Computed values

formula	symmetry	case	theory	result
rhombohedral ClLi₇N₂	No. 166	-	r²SCAN	energy of formation -0.78 eV/atom
trigonal Fe₄Ga₃Pd₂Ti₃	No. 164	double counting: fixed, kelvin: 600	PBEsol+DMFT at 600 K with a fixed double counting	magnetic ions' share of the states at the poorer edge of the gap by DMFT, taken as 0 if there is no gap or a wide band sets it 0.0 %